amorphous Si36F8O68 representing fluorosilicate glass (SiOF) with 7 at.% F, reaction Si-O + HBr → Si-Br + H-O of one molecule with one Si-O bond, mean over 3 typical bonds
functional: r²SCAN on r²SCAN+rVV10 geometries
remark: barely checked against measurements; the glass is a bond-switching model; probably about 0.2 eV too low, to judge by coupled cluster on molecules; at some sites the attacked bond doesn't fully break
barrier height ΔE‡ relative to the infinitely separated molecule and glass: 2.00 eV
ΔE‡ relative to the molecule's lowest minimum beside the bond: 1.96 eV

GeS2 with an amorphous structure, reaction S-S + HBr → S-Br + H-S of one molecule with one S-S bond, at one 2.06 Å bond picked for a low product, with the attacked S bonded to 1 S and 1 Ge, and the leaving S to 1 S and 1 Ge at an angle of 114° to the bond
functional: PBE0-D3(BJ) on r²SCAN+rVV10 geometries
remark: barely checked against measurements; a learned potential made the glass; probably about 0.2 eV too low, to judge by coupled cluster on molecules
barrier height ΔE‡ relative to the infinitely separated molecule and glass: 1.34 eV
ΔE‡ relative to the molecule's lowest minimum beside the bond: 1.87 eV

amorphous CaMgSi2O6, reaction Ca-O + NH3 → Ca-NH2 + H-O of one molecule with one Ca-O bond, lowest found in a search over such bonds
functional: rev-vdW-DF2 on r²SCAN+rVV10 geometries
remark: barely checked against measurements; a learned potential made the glass; probably about 0.2 eV too low, to judge by coupled cluster on molecules; the search is unsure in glasses with a metal; the attacked bond doesn't fully break
barrier height ΔE‡ relative to the infinitely separated molecule and glass: 0.83 eV

β-phase Si3N4(0001) with surface group densities of 6.0 nm⁻² (NH2) and 6.0 nm⁻² (NH), reaction N-H* + Mn(EtCp)2 → N-Mn(EtCp)* + EtCpH (first ligand exchange), 1.50 nm² cell
functional: RPBE//r²SCAN+rVV10
remark: r2SCAN+rVV10 missed its lab check on barriers; a higher saddle may lie on the way; a spin crossing wasn't calculated; the gas's spin state is unsure
transition state energy with respect to the isolated reactants: 1.88 eV

OH-terminated α-cristobalite SiO2(101) with 4.9 OH nm⁻² as single silanols, reaction La-O-H* + Zr(NMe2)4 → La-O-Zr(NMe2)3* + HNMe2 (next cycle's ligand exchange; following O-H* + LaCp3 → O-La(C5H5)2* + CpH and then O-La(C5H5)2* + H2O → O-La(C5H5)(OH)* + CpH and then O-La(C5H5)(OH)* + H2O → O-La(OH)2* + CpH; the grafted La is bonded to two O and two OH of the surface), 1.63 nm² cell
functional: HSE06-D3(BJ)//r²SCAN+rVV10
remark: r2SCAN+rVV10 missed its lab check on barriers; a barrierless path may exist; a lower path may exist; the starting surface has a lower form
ETS relative to the separated reactants: -1.71 eV
Ea,rev (from adsorbed products): 1.21 eV
overall activation energy (maximum energy increase from any state to any later state, including desorption): 1.00 eV

hydrogenated amorphous silicon carbide (SiC:H) with 42% H (modelled as Si40C44H60), reaction Si-C + CH3OH → Si-OCH3 + H-C of one molecule with one Si-C bond, at one 1.86 Å bond picked as typical, with the attacked Si bonded to 1 H and 3 C, and the leaving C to 4 Si at angles of 95°, 104° and 109° to the bond
functional: PBE0-D3(BJ) on r²SCAN+rVV10 geometries
remark: barely checked against measurements; the glass is a bond-switching model; probably about 0.2 eV too low, to judge by coupled cluster on molecules
barrier height ΔE‡ relative to the infinitely separated molecule and glass: 2.76 eV
ΔE‡ relative to the molecule's lowest minimum beside the bond: 2.37 eV

Si28B6P4O75 model of BPSG with three B and two P for every 14 Si, reaction Si-O + H2S → Si-SH + H-O of one molecule with one Si-O bond, at one 1.61 Å bond picked as typical, with the attacked Si bonded to 4 O, and the leaving O to 2 Si at an angle of 150° to the bond
functional: rev-vdW-DF2 on r²SCAN+rVV10 geometries
remark: barely checked against measurements; the glass is a bond-switching model; probably about 0.2 eV too low, to judge by coupled cluster on molecules
barrier height ΔE‡ relative to the infinitely separated molecule and glass: 2.17 eV
ΔE‡ relative to the molecule's lowest minimum beside the bond: 2.46 eV

(2×1) Si(100) with F on every dimer atom, one each, etch step Br(g) → Br (on its neighbour Si), with the surface's Si-Si parted (the first reaction of Br• near the Si-Si dimer bond of (*Si)2(*SiF)SiF), 1.18 nm² cell
functional: r²SCAN+rVV10
remark: this method missed its lab check on barriers; a barrierless path may exist; a lower path may exist; another bond may react more easily; its electronic state is in doubt; other bonds change too; semilocal DFT tends to lower or remove radicals' barriers; the etchant has already bound at the start; the path was followed in a higher electronic state; the saddle may be that of another motion; without the halogen atom's spin-orbit coupling
TS energy relative to separated reactants: -1.05 eV

amorphous Si2N2O with NH2, OH and NH surface densities of 1.7, 3.4 and 3.4 nm⁻², respectively, etch step (*NH)2(*O)SiF + HF(g) + NH3(g) → (*NH)2SiF2 + *OH + NH3(g) (HF breaking the Si-O back bond, with NH3 as the proton's relay), at the Si that starts bonded to F at 1.59, O at 1.64, N at 1.69 and N at 1.71 Å, whose 1.64 Å bond breaks, 1.18 nm² cell
functional: HSE06-D3(BJ)//r²SCAN+rVV10
remark: r2SCAN+rVV10 missed its lab check on barriers; its edge-sharing tetrahedra may be unusually reactive; one patch of a glass that a learned potential made; one site of one small amorphous model; the surface is metastable, as it has a lower form
barrier height relative to the separated reactants: -0.25 eV
reverse barrier height measured from the adsorbed product state: 0.76 eV

As2Se3 with an amorphous structure, reaction As-Se + H2 → As-H + H-Se of one molecule with one As-Se bond, at one 2.42 Å bond picked as typical, with the attacked As bonded to 3 Se, and the leaving Se to 2 As at an angle of 91° to the bond
functional: r²SCAN+rVV10
remark: barely checked against measurements; a learned potential made the glass; probably about 0.2 eV too low, to judge by coupled cluster on molecules; the attacked bond doesn't fully break
barrier height ΔE‡ relative to the infinitely separated molecule and glass: 1.75 eV
ΔE‡ relative to the molecule's lowest minimum beside the bond: 1.68 eV

amorphous Si40O40N18C10H14 cell representing SiOCN with 11 at.% H, reaction Si-N + HBr → Si-Br + H-N of one molecule with one Si-N bond, at one 1.73 Å bond picked as typical, with the attacked Si bonded to 3 O and 1 N, and the leaving N to 3 Si at angles of 115° and 122° to the bond
functional: PBE0-D3(BJ) on r²SCAN+rVV10 geometries
remark: barely checked against measurements; the glass is a bond-switching model; probably about 0.2 eV too low, to judge by coupled cluster on molecules; the highest of 2 saddles
barrier height ΔE‡ relative to the infinitely separated molecule and glass: 1.75 eV
ΔE‡ relative to the molecule's lowest minimum beside the bond: 2.25 eV

amorphous ZnSnO3, reaction Sn-O + HF → Sn-F + H-O of one molecule with one Sn-O bond, at one 2.05 Å bond picked for a low transition state, with the attacked Sn bonded to 6 O, and the leaving O to 3 Sn at angles of 109° and 144° to the bond
functional: r²SCAN on r²SCAN+rVV10 geometries
remark: barely checked against measurements; a learned potential made the glass; probably about 0.2 eV too low, to judge by coupled cluster on molecules; the search is unsure in glasses with a metal; the attacked bond doesn't fully break; the energy may include a settling of the glass
barrier height ΔE‡ relative to the infinitely separated molecule and glass: 0.12 eV

Ge(110), with one H on each top Ge atom, etch step (*Ge)(*GeH)2GeH + Br(g) → (*Ge)(*GeH)2Ge• + HBr(g) (Br• taking H), 1.36 nm² cell
functional: r²SCAN+rVV10
remark: this method missed its lab check on barriers; a barrierless path may exist; a higher saddle may lie on the way; a lower path may exist; other bonds change too; semilocal DFT tends to lower or remove radicals' barriers; the etchant has already bound at the start; the saddle covers only a later part of the step; the saddle may be that of another motion; without the halogen atom's spin-orbit coupling
barrier height relative to the separated reactants: -0.69 eV

GaN(0001), with OH on three in four of the top Ga atoms and H2O on the rest, reaction O-H* + Si2Cl6 → O-Si(SiCl3)Cl2* + HCl (first ligand exchange; SiCl3 = trichlorosilyl), 1.05 nm² cell
functional: HSE06-D3(BJ)//r²SCAN+rVV10
remark: r2SCAN+rVV10 missed its lab check on barriers; the polar slab has an unscreened field
transition state energy with respect to the isolated reactants: -0.07 eV
overall activation energy, largest rise from any state to a later one, with desorption included: 0.84 eV

phosphosilicate glass with one P to eight Si (modelled as Si32P4O74), reaction Si-O + H2S → Si-SH + H-O of one molecule with one Si-O bond, at one 1.62 Å bond picked as typical, with the attacked Si bonded to 4 O, and the leaving O to 2 Si at an angle of 148° to the bond
functional: PBE0-D3(BJ) on r²SCAN+rVV10 geometries
remark: barely checked against measurements; the glass is a bond-switching model; probably about 0.2 eV too low, to judge by coupled cluster on molecules
barrier height ΔE‡ relative to the infinitely separated molecule and glass: 2.29 eV
ΔE‡ relative to the molecule's lowest minimum beside the bond: 1.53 eV

ZrSiO4 with an amorphous structure, reaction Zr-O + NH3 → Zr-NH2 + H-O of one molecule with one Zr-O bond, at one 2.19 Å bond picked as typical, with the attacked Zr bonded to 7 O, and the leaving O to 1 Si and 2 Zr at angles of 102° and 105° to the bond
functional: r²SCAN on r²SCAN+rVV10 geometries
remark: barely checked against measurements; a learned potential made the glass; other bonds change too; probably about 0.2 eV too low, to judge by coupled cluster on molecules; the search is unsure in glasses with a metal; leaves out any barrier to the bond's final parting; includes a lasting rearrangement of the glass
barrier height ΔE‡ relative to the infinitely separated molecule and glass: 2.12 eV

otherwise H-covered diamond(111), reaction NH3(g) → NH2* + H* (dissociative adsorption) at two neighbouring top atoms (bare C and bare C), 0.88 nm² cell
functional: rev-vdW-DF2//r²SCAN+rVV10
remark: r2SCAN+rVV10 missed its lab check on barriers; a spin crossing wasn't calculated; a structure isn't fully relaxed; its electronic state is in doubt
transition state energy with respect to the isolated reactants: 0.19 eV

WO3 with an amorphous structure, reaction W-O + HCl → W-Cl + H-O of one molecule with one W-O bond, lowest found in a search over such bonds
functional: PBE0-D3(BJ) on r²SCAN+rVV10 geometries
remark: barely checked against measurements; a learned potential made the glass; its cells are open ones, with large voids; probably about 0.2 eV too low, to judge by coupled cluster on molecules; the search is unsure in glasses with a metal; the molecule may have easier ways to react; the attacked bond doesn't fully break
barrier height ΔE‡ relative to the infinitely separated molecule and glass: 0.01 eV

Ta-terminated θ-TaN(0001) slab, bare, etch step SF6(g) → 3 F (each on 1 Ta) + SF3 (near the surface, with no covalent bond to it), where the SF3 is held as a cation (SF6 breaking its S-F bond), 0.89 nm² cell
functional: r²SCAN+rVV10
remark: not checked against measurements; its electronic state is in doubt; the surface is metastable, as it has a lower form
TS energy relative to separated reactants: -0.12 eV

SiCO glass without hydrogen (carbon content 9 at.%, represented by Si42C10O64), reaction Si-O + CH3OH → Si-OCH3 + H-O of one molecule with one Si-O bond, at one 1.68 Å bond picked for a low product, with the attacked Si bonded to 3 O and 1 C, and the leaving O to 2 Si at an angle of 125° to the bond
functional: r²SCAN+rVV10
remark: barely checked against measurements; the glass is a bond-switching model; probably about 0.2 eV too low, to judge by coupled cluster on molecules
barrier height ΔE‡ relative to the infinitely separated molecule and glass: -0.39 eV
ΔE‡ relative to the molecule's lowest minimum beside the bond: 0.26 eV

amorphous silicon nitride with excess silicon and 13 at.% incorporated H (SiN:H, simulated as Si52N56H16), reaction Si-N + HBr → Si-Br + H-N of one molecule with one Si-N bond, at one 1.78 Å bond picked for a low transition state, with the attacked Si bonded to 3 N and 1 Si, and the leaving N to 3 Si at angles of 103° and 113° to the bond
functional: r²SCAN+rVV10
remark: barely checked against measurements; the glass is a bond-switching model; probably about 0.2 eV too low, to judge by coupled cluster on molecules; the attacked bond doesn't fully break
barrier height ΔE‡ relative to the infinitely separated molecule and glass: -0.30 eV

GeSe with an amorphous structure, reaction Ge-Ge + HF → Ge-F + H-Ge of one molecule with one Ge-Ge bond, at one 2.62 Å bond picked for a low transition state, with the attacked Ge bonded to 2 Se and 2 Ge, and the leaving Ge to 1 Se and 2 Ge at angles of 81° and 101° to the bond
functional: PBE0-D3(BJ) on r²SCAN+rVV10 geometries
remark: barely checked against measurements; a learned potential made the glass; other bonds change too; probably about 0.2 eV too low, to judge by coupled cluster on molecules
barrier height ΔE‡ relative to the infinitely separated molecule and glass: 1.28 eV
ΔE‡ relative to the molecule's lowest minimum beside the bond: 0.93 eV

Nb2O5 with an amorphous structure, reaction Nb-O + H2 → Nb-H + H-O of one molecule with one Nb-O bond, at one 3.99 Å bond picked for a low transition state, with the attacked Nb bonded to 6 O, and the leaving O to 2 Nb at angles of 55° and 167° to the bond
functional: PBE0-D3(BJ) on r²SCAN+rVV10 geometries
remark: barely checked against measurements; a learned potential made the glass; other bonds change too; probably about 0.2 eV too low, to judge by coupled cluster on molecules; the search is unsure in glasses with a metal; reducing the cations instead may be far more favourable; the attacked bond doesn't fully break; counted from a lower form of the glass
barrier height ΔE‡ relative to the infinitely separated molecule and glass: 0.66 eV

amorphous ZrO2, reaction Zr-O + H2S → Zr-SH + H-O of one molecule with one Zr-O bond, at one 1.96 Å bond picked for a low product, with the attacked Zr bonded to 6 O, and the leaving O to 2 Zr at an angle of 146° to the bond
functional: rev-vdW-DF2 on r²SCAN+rVV10 geometries
remark: barely checked against measurements; a learned potential made the glass; other bonds change too; probably about 0.2 eV too low, to judge by coupled cluster on molecules; the search is unsure in glasses with a metal
barrier height ΔE‡ relative to the infinitely separated molecule and glass: 1.41 eV
ΔE‡ relative to the molecule's lowest minimum beside the bond: 0.52 eV

hydroxylated α-Al2O3 substrate, (0001) face, bridging OH site density 15.3 nm⁻², reaction O-AlMeCl* + O3 → O-AlCl(OOOMe)* (oxidant's insertion; following O-H* + AlMe2Cl → O-AlMeCl* + CH4; the grafted Al is bonded to one O and two OH of the surface), 1.37 nm² cell
functional: rev-vdW-DF2//r²SCAN+rVV10
remark: not checked against measurements; a barrierless path may exist; a higher saddle may lie on the way; one determinant describes ozone poorly; the saddle covers only a later part of the step
transition state energy with respect to the isolated reactants: -1.25 eV

TiO2 with an amorphous structure, reaction Ti-O + CH3OH → Ti-OCH3 + H-O of one molecule with one Ti-O bond, at one 1.84 Å bond picked for a low transition state, with the attacked Ti bonded to 6 O, and the leaving O to 2 Ti at an angle of 101° to the bond
functional: rev-vdW-DF2 on r²SCAN+rVV10 geometries
remark: barely checked against measurements; a learned potential made the glass; other bonds change too; probably about 0.2 eV too low, to judge by coupled cluster on molecules; the search is unsure in glasses with a metal; includes a lasting rearrangement of the glass
barrier height ΔE‡ relative to the infinitely separated molecule and glass: 0.46 eV

MgSiO3 with an amorphous structure, reaction Si-O + H2 → Si-H + H-O of one molecule with one Si-O bond, lowest found in a search over such bonds
functional: r²SCAN on r²SCAN+rVV10 geometries
remark: barely checked against measurements; a learned potential made the glass; probably about 0.2 eV too low, to judge by coupled cluster on molecules; the search is unsure in glasses with a metal
barrier height ΔE‡ relative to the infinitely separated molecule and glass: 1.72 eV

porous organosilicate glass (SiCOH) with two methyl groups to three Si (modelled as Si27C18O45H54), reaction Si-CH3 + HBr → Si-Br + CH4 of one molecule with one Si-CH3 bond, mean over 3 typical bonds
functional: rev-vdW-DF2 on r²SCAN+rVV10 geometries
remark: barely checked against measurements; the glass is a bond-switching model; probably about 0.2 eV too low, to judge by coupled cluster on molecules
barrier height ΔE‡ relative to the infinitely separated molecule and glass: 1.53 eV
ΔE‡ relative to the molecule's lowest minimum beside the bond: 1.90 eV